DFT results

formula, case, theory, remark, Cl-Mg distance in the product between the atoms that were meant to bond [Å], length of the new C-O bond in the product [Å]
bare MgO(100), "ligand transfer O* + CCl4 → O-CCl3* + Cl*, which hands Cl to a top Mg atom (originally bonded to 5 O), 1.41 nm² cell", r2SCAN+rVV10, the ligand ends on another atom, 3.81, 1.32